Simulation summary

When a Cl atom (in Cl3HTa; bonded to Ta; Cl-Ta 2.25 Å) of the adsorbed product of the step O-TaCl4* + SiH4 → O-TaHCl3* + SiH3Cl (earlier: TaCl5 binds at O-H and loses Cl as HCl) on α-cristobalite SiO$_{2}$(101) surface with 4.9 single silanol groups per nm² (at a coverage of 0.61/nm²) is calculated with HSE06 ΔSCF on r²SCAN+rVV10 geometries (remark: its lab check passed, but had no case like this; the product may have lower forms), the E$_{B}$(Cl 2p3/2) (adsorbate-free surface E$_{vac}$ = 0, calibrated to one experimental line) is 205.72 eV.
When a Cl atom (bonded to 3 Ru of the surface) of reacted TiCl4 (split into Cl3Ti (on O and Ru) and Cl (on Ru)) on Ru(0001) with one hcp-bound O atom per four top-layer Ru atoms (2×2 periodicity) (at a coverage of 0.99/nm²) is calculated with RPBE ΔSCF on r²SCAN+rVV10 geometries (remark: its lab check passed, but had no case like this; other products may be lower), the Cl 2p3/2 core-level binding energy (CLBE, Fermi-level reference, aligned to one measured peak) is 198.84 eV.
We ran HSE06 ΔSCF on r²SCAN+rVV10 geometries on a Cl atom (bonded to Al; accepting 2 H bonds from O) of intact adsorbed AlMe2Cl on hydroxyl-covered (0001) face of alpha-Al$_{2}$O$_{3}$ bearing 15.3 bridged OH groups per square nanometre (at a coverage of 0.73/nm²) (remark: its lab check passed, but had no case like this) and found that its E$_{B}$(Cl 2p3/2) (adsorbate-free surface E$_{vac}$ = 0, calibrated to one experimental line) is 202.69 eV.
We ran PBEsol ΔSCF on r²SCAN+rVV10 geometries on a Cl atom (in Cl2HSi; bonded to Si; one of 2 alike) of reacted SiHCl3 (split into Cl2FHSi (with F from the slab, with no bond to the surface) and Cl (on Si)) on F-covered Si(100)-p(2×1) with all dimers doubly occupied (one F per dimer Si) (at a coverage of 0.85/nm²) (remark: its lab check passed, but had no case like this; other products may be lower) and found that its E$_{B}$(Cl 2p3/2) (adsorbate-free surface E$_{vac}$ = 0, calibrated to one experimental line) is 205.84 eV.